r²SCAN+rVV10 run on MgZn₃S₂Se₂ (space group Amm2) finished: energy of formation = -1.07 eV per atom
r²SCAN+SOC run on hexagonal NbB₂ finished: volume = 9.2 Å³ per atom
BEEF-vdW run on Rb2AuCl (space group P4/mmm) finished: lowest optical phonon at the zone centre (negative if imaginary) = 43.71 cm⁻¹
HISS run on Pb₈Si₇C (space group R3m), lattice fixed to that of Sn₈Si₇C finished: calculated band gap = 0.00 eV